Ca4Rh3H12 (Im-3m) was studied in r²SCAN, where its C11 equals 163 GPa, its C12 equals 45.6 GPa and its C44 equals 41.2 GPa.

Within r²SCAN, Sc₂HfIr₃Ge₃ (No. 38) is found to have a C44 of 103 GPa, a C55 of 86.0 GPa and a C66 of 93.8 GPa.

Within r²SCAN, magnesium gallium oxide (No. 8) is found to have a C11 of 334 GPa, a C12 of 128 GPa, a C13 of 109 GPa, a C22 of 349 GPa, a C23 of 109 GPa and a C33 of 359 GPa.

AlTi₂V₂S₈ (No. 44) was studied in r²SCAN, where its C11 equals 128 GPa, its C12 equals 33.3 GPa, its C13 equals 48.1 GPa, its C22 equals 140 GPa, its C23 equals 48.5 GPa and its C33 equals 113 GPa.

Within r²SCAN, ZnTa₂(P₂O₇)₃ (No. 14) is found to have a C44 of 38.5 GPa, a C55 of 45.1 GPa, a C66 of 49.2 GPa, a C15 of 23.8 GPa, a C25 of 8.6 GPa and a C35 of 23.7 GPa.

Ba₃In₂P₄ (No. 58) was studied in r2SCAN+rVV10, where its C44 equals 43.4 GPa, its C55 equals 31.3 GPa and its C66 equals 23.4 GPa.

Within r²SCAN, YPd9Bi2 (P4/mmm) is found to have a C11 of 195 GPa, a C12 of 109 GPa, a C13 of 117 GPa, a C33 of 188 GPa, a C44 of 57.3 GPa and a C66 of 46.9 GPa.

Within r2SCAN+rVV10, C₁₃H₁₄AgClN₂O₄S₂ (No. 2) is found to have a C11 of 16.6 GPa, a C12 of 7.9 GPa, a C13 of 10.5 GPa, a C22 of 37.5 GPa, a C23 of 13.1 GPa and a C33 of 24.4 GPa.

Within r2SCAN+rVV10, Rb₄CaBr₆ (No. 167) is found to have a C11 of 25.9 GPa, a C12 of 10.8 GPa, a C13 of 9.8 GPa, a C33 of 32.4 GPa, a C44 of 11.1 GPa and a C14 of 0.2 GPa.

Within r²SCAN, Mg₅In₄ (No. 139) is found to have a C11 of 66.7 GPa, a C12 of 37.1 GPa, a C13 of 31.3 GPa, a C33 of 79.8 GPa, a C44 of 14.0 GPa and a C66 of 10.3 GPa.

Within r²SCAN, Cs₂Cu(SeO₄)₂·4H₂O (No. 14) is found to have a C46 of -2.1 GPa.

Within r²SCAN, Pb₂YSbO₆ (No. 12) is found to have a C44 of 40.8 GPa, a C55 of 69.7 GPa, a C66 of 45.1 GPa, a C15 of 13.6 GPa, a C25 of -21.9 GPa and a C35 of 2.5 GPa.